DFT results

* gas-phase silylation reaction MoO2F2 + SiH4 → MoO2(SiH3)F + HF: CCSD(T)//ωB97X-D3(BJ) (remark: not checked against measurements; its basis overbinds saddles with such heavy atoms, so the barrier is probably too low) activation enthalpy at 298 K (from separated reactants, singlet path) 161.1 kJ/mol
* the gas-phase reaction AlH2(CH3) → AlH(CH2) + H2: r2SCAN+rVV10//PBE0-D3(BJ) (remark: the same calculation in ωB97M-V missed its lab check on main-group barriers; the saddle lies below the separated products) activation enthalpy at 298 K (one step) 270.5 kJ/mol
* gas-phase reaction GeCl3(O2CH) → GeHCl3 + CO2: PBE0-D3(BJ) (remark: not checked against measurements) activation enthalpy at 298 K (one step) 187.4 kJ/mol, activation entropy at 298 K and 1 bar (one step) -5 J/(mol K)
* gas-phase reaction Hf(MeCp)2(CH3)2 + HOSiH2OSiH2OH → Hf(OSiH2OSiH2OH)(MeCp)(CH3)2 + MeCpH, second reactant: a molecular model of a pair of neighbouring silanols; surface modeled: silica; MeCpH: 1-methylcyclopentadiene: PBE0-D3(BJ)//ωB97X-D3(BJ) (remark: not checked against measurements; a proton relay through the neighboring OH wasn't searched, and can be far lower; another of the model's groups binds in the highest saddle, which may lie too low; part of the path wasn't followed, so the barrier may be higher) activation enthalpy at 298 K (from separated reactants, singlet path) 36.9 kJ/mol
* the gas-phase reaction Si(CH3)3(OCH(CH2N(CH3)2)(CH3)) → CH3N(CH3)CH2C(CH3)O + SiH(CH3)3: optB88-vdW//PBE0-D3(BJ) (remark: the same calculation in ωB97M-V missed its lab check on main-group barriers) activation enthalpy at 298 K (one step) 261.3 kJ/mol
* gas-phase reaction SiMe2(OMe)2 → SiHMe2(OMe) + HCHO: ωB97M-V//PBE0-D3(BJ) (remark: not checked against measurements) activation enthalpy at 298 K (one step) 299.5 kJ/mol, Gibbs energy of activation at 298 K and 1 bar (one step) 303 kJ/mol, Gibbs energy of activation at 500 K and 1 bar (one step) 304 kJ/mol, Gibbs energy of activation at 700 K and 1 bar (one step) 306 kJ/mol
* gas-phase reaction SiCl3(CH2CH2CH3) + SiH3NHSiH3 → SiCl2(N(SiH3)2)(CH2CH2CH3) + HCl, second reactant: a molecular model of an imide bridge; surface modeled: silicon nitride: ωB97M-V//ωB97X-D3(BJ) (remark: not checked against measurements; part of the path wasn't followed, so the barrier may be higher) activation enthalpy at 298 K (from separated reactants, singlet path) 68.1 kJ/mol
* gas-phase reaction GeMe3(nBu) → GeHMe3 + C4H8, C4H8: 1-butene: r2SCAN-D4//PBE0-D3(BJ) (remark: not checked against measurements) activation enthalpy at 298 K (one step) 354.8 kJ/mol
* gas-phase reaction SiF(CH3)3 → Si(CH2)(CH3)2 + HF: r2SCAN+rVV10//PBE0-D3(BJ) (remark: the same calculation in ωB97M-V missed its lab check on main-group barriers; the saddle lies below the separated products) activation enthalpy at 298 K (one step) 334.9 kJ/mol
* the gas-phase abstraction Ir(acac)(CO)2 + OH → Ir(CH3C(O)CHC(CH2)O)(CO)2 + H2O, acac: acetylacetonate: r2SCAN-D4//ωB97X-D3(BJ) (remark: the same calculation in ωB97M-V missed its lab check on activation energies) activation enthalpy at 298 K (from separated reactants, doublet path) -28.4 kJ/mol
* the gas-phase reaction Al(dmap)3 + H2O → Al(OH)(dmap)2 + Hdmap, dmap: 1-dimethylamino-2-propoxo: ωB97M-V//PBE0-D3(BJ) (remark: not checked against measurements; the barrier from the reactants' complex may be much higher) activation enthalpy at 298 K (one step, from separated reactants) 22.4 kJ/mol, Gibbs energy of activation at 298 K and 1 bar (one step, from separated reactants) 74 kJ/mol, Gibbs energy of activation at 500 K and 1 bar (one step, from separated reactants) 109 kJ/mol, Gibbs energy of activation at 700 K and 1 bar (one step, from separated reactants) 144 kJ/mol
* gas-phase reaction Al(CH3CH(CH2)CH3)2(Me-amd) → Al(CH3CH(CH2)CH2)(Me-amd) + CH3CH(CH3)CH3, Me-amd: N,N'-dimethylacetamidinate: ωB97M(2)//PBE0-D3(BJ) (remark: the same calculation in ωB97M-V missed its lab check on main-group barriers) activation enthalpy at 298 K (one step) 247.0 kJ/mol
* the gas-phase reaction ZrCl3(NiPr2) → ZrHCl3 + iPrN=CMe2: PBE0-D3(BJ) (remark: not checked against measurements; the saddle lies below the separated products) activation enthalpy at 298 K (one step) 170.3 kJ/mol, activation entropy at 298 K and 1 bar (one step) -2 J/(mol K)
* the gas-phase reaction Hf(CH3)2Cp2 + SiCl(OSiH3)3 → Hf(CH3)Cp2Cl + Si(CH3)(OSiH3)3, second reactant: a molecular model of a chloride; surface modeled: silica: PW6B95-D3(BJ)//ωB97X-D3(BJ) (remark: not checked against measurements; part of the path wasn't followed, so the barrier may be higher) activation enthalpy at 298 K (from separated reactants, singlet path) 97.1 kJ/mol
* gas-phase reaction NbF5 + SiH4 → NbHF4 + SiH3F: ωB97M-V//PBE0-D3(BJ) (remark: not checked against measurements) activation enthalpy at 298 K (one step, from separated reactants) 73.7 kJ/mol, Gibbs energy of activation at 298 K and 1 bar (one step, from separated reactants) 114 kJ/mol, Gibbs energy of activation at 500 K and 1 bar (one step, from separated reactants) 142 kJ/mol, Gibbs energy of activation at 700 K and 1 bar (one step, from separated reactants) 170 kJ/mol
* gas-phase reaction Ba(OiPr)2 → Ba(OH)(OiPr) + propene: CCSD(T)//PBE0-D3(BJ) (remark: not checked against measurements) activation enthalpy at 298 K (one step) 253.9 kJ/mol
* RhCl(CO) + H2 → RhH2Cl(CO) (gas phase, oxidative addition): CCSD(T)//ωB97X-D3(BJ) (remark: the same calculation in ωB97M-V missed its lab check on activation energies; its basis overbinds saddles with such heavy atoms, so the barrier is probably too low) activation enthalpy at 298 K (from separated reactants, triplet path) 110.5 kJ/mol
* abstraction reaction WOCl4 + CH3 → WOCl3 + CH3Cl in the gas phase: r2SCAN-D4//ωB97X-D3(BJ) (remark: the same calculation in ωB97M-V missed its lab check on activation energies; strong spin-orbit coupling is left out) activation enthalpy at 298 K (from separated reactants, doublet path) -6.1 kJ/mol
* gas-phase reaction Si2H6 → SiH4 + SiH2: RPBE//ωB97M-V (remark: the same calculation in ωB97M-V missed its lab check on main-group barriers; the saddle lies below the separated products) activation enthalpy at 298 K (one step) 161.7 kJ/mol
* gas-phase reaction Si(iBu)Cl3 → SiHCl3 + Me2C=CH2: ωB97M(2)//PBE0-D3(BJ) (remark: not checked against measurements) activation enthalpy at 298 K (one step) 293.3 kJ/mol
* gas-phase reaction Al(CH3CH(CH2)CH3)2(acac) → Al(CH3C(O)CHC(CH2)O)(CH3CH(CH2)CH3) + CH3CH(CH3)CH3, acac: acetylacetonate: ωB97M-V//PBE0-D3(BJ) (remark: this method missed its lab check on main-group barriers) activation enthalpy at 298 K (one step) 222.4 kJ/mol
* H + InF3 → HF + InF2 (abstraction, gas phase): PBE0-D3(BJ)//ωB97X-D3(BJ) (remark: the same calculation in ωB97M-V missed its lab check on activation energies) activation enthalpy at 298 K (from separated reactants, doublet path) -8.9 kJ/mol
* gas-phase reaction SiCl3CH3 → SiCl2CH2 + HCl: rev-vdW-DF2//PBE0-D3(BJ) (remark: the same calculation in ωB97M-V missed its lab check on main-group barriers; the saddle lies below the separated products) activation enthalpy at 298 K (one step) 305.6 kJ/mol
* the gas-phase protolysis BCl3 + NH3 → BCl2NH2 + HCl: ωB97M-V//ωB97X-D3(BJ) (remark: this method missed its lab check on activation energies) activation enthalpy at 298 K (from separated reactants, singlet path) 16.5 kJ/mol
* gas-phase reaction SiHMe3 + NH3 → SiMe3(NH2) + H2: PBE0-D3(BJ) (remark: not checked against measurements; the barrier from the reactants' complex may be much higher) activation enthalpy at 298 K (one step, from separated reactants) 161.1 kJ/mol, activation entropy at 298 K and 1 bar (one step, from separated reactants) -144 J/(mol K)
* gas-phase reaction GaMe2Cl + HF → GaMe2F + HCl: CCSD(T)//PBE0-D3(BJ) (remark: not checked against measurements; the saddle lies below the separated products; the reactants first form a complex; the barrier from the reactants' complex may be much higher) activation enthalpy at 298 K (one step, from separated reactants) 1.1 kJ/mol
* gas-phase reaction Rh(acac)(COD) + SiH4 → RhH(SiH3)(acac)(COD), acac: acetylacetonate, cod: 1,5-cyclooctadiene: ωB97M-V//ωB97X-D3(BJ) (remark: this method missed its lab check on activation energies) activation enthalpy at 298 K (from separated reactants, singlet path) 29.8 kJ/mol
* gas-phase silylation reaction GeH4 + Si2H6 → GeH3SiH3 + SiH4: CCSD(T)//ωB97X-D3(BJ) (remark: not checked against measurements; its basis overbinds saddles with such heavy atoms, so the barrier is probably too low) activation enthalpy at 298 K (from separated reactants, singlet path) 303.5 kJ/mol
* gas-phase reaction Zr(NEt2)(OMe)3 → Zr(NHEt)(OMe)3 + C2H4: ωB97M-V//PBE0-D3(BJ) (remark: not checked against measurements) activation enthalpy at 298 K (one step) 274.3 kJ/mol, Gibbs energy of activation at 298 K and 1 bar (one step) 274 kJ/mol, Gibbs energy of activation at 500 K and 1 bar (one step) 273 kJ/mol, Gibbs energy of activation at 700 K and 1 bar (one step) 273 kJ/mol
* gas-phase reaction GaBr3 + NH3 → GaBr2(NH2) + HBr: ωB97M(2)//ωB97M-V (remark: not checked against measurements; the saddle lies below the separated products; the barrier from the reactants' complex may be much higher) activation enthalpy at 298 K (one step, from separated reactants) 52.3 kJ/mol
* abstraction reaction TiF4 + SiH3 → TiF3 + SiH3F in the gas phase: ωB97M-V//ωB97X-D3(BJ) (remark: this method missed its lab check on activation energies) activation enthalpy at 298 K (from separated reactants, doublet path) 23.4 kJ/mol
* gas-phase reaction Ge(NEtMe)2 → Ge(NHMe)(NEtMe) + C2H4: ωB97M-V//PBE0-D3(BJ) (remark: not checked against measurements) activation enthalpy at 298 K (one step) 283.5 kJ/mol, Gibbs energy of activation at 298 K and 1 bar (one step) 282 kJ/mol, Gibbs energy of activation at 500 K and 1 bar (one step) 281 kJ/mol, Gibbs energy of activation at 700 K and 1 bar (one step) 280 kJ/mol